DFT results

[r²SCAN] Sc-Ta-Fe compound ScTaFe₂ in P4/mmm: free-carrier plasma energy without interband screening = 3.37 eV, lowest bare plasma energy over all polarisations = 2.56 eV, lowest plasmon energy ħω_pl = 9.78 eV, total solar absorptance of an opaque surface = 46 %, T_lum (film thickness 10 nm) = 21 %, spectral width of the indefinite-permittivity range = 0.00 eV